Calculated properties

According to r2SCAN meta-GGA, Ag3Pd3Cd2 (space group Fmmm) (remark: doubtful: the cell and its end members may not have kept one structure) has an enthalpy of mixing ΔH_mix from the Pm-3m end members Ag3Cd and Pd3Cd of -90.99 meV atom⁻¹.
According to OFR2, Ag2CdPd (space group #123) (remark: doubtful: it includes the strain energy of another functional's geometry) has an enthalpy of mixing ΔH_mix from the Pm-3m end members Ag3Cd and Pd3Cd of -78.09 meV atom⁻¹.